Calculated properties

Within SevenNet-0 (machine-learned potential), AgNaSn2F6 (R3) (remark: without LO-TO splitting) is found to have a highest phonon wavenumber at q = 0 (without LO–TO splitting) of 380 cm-1.
LaAuGa6 (P4/mmm) (under an applied pressure of 10 GPa) was studied in HSE12s (remark: without LO-TO splitting), where its highest phonon wavenumber at q = 0 (without LO–TO splitting) equals 296 cm-1.
Within DFT-HSE06, Ni2Ge (P63/mmc) (remark: without LO-TO splitting) is found to have a highest phonon wavenumber at q = 0 (without LO–TO splitting) of 298 cm-1.
NaDyS2 (R-3m) was studied in DFT-r2SCAN (remark: without LO-TO splitting), where its highest phonon wavenumber at q = 0 (without LO–TO splitting) equals 272 cm-1.
Within PET-OMAD-S (machine-learned potential), LaGaSe2 (P21) (at 2 GPa) (remark: without LO-TO splitting) is found to have a highest phonon wavenumber at q = 0 (without LO–TO splitting) of 208 cm-1.
Ge8Si7C (R3m) was studied in PET-OMAD-S (machine-learned potential) (remark: without LO-TO splitting), where its highest phonon wavenumber at q = 0 (without LO–TO splitting) equals 624 cm-1.
RbLuS2 (P63/mmc) was studied in SOGGA (remark: without LO-TO splitting), where its highest phonon wavenumber at q = 0 (without LO–TO splitting) equals 289 cm-1.
Within DFT-PBEsol, Ge4SeTe3 (Cmmm) (remark: without LO-TO splitting) is found to have a highest phonon wavenumber at q = 0 (without LO–TO splitting) of 177 cm-1.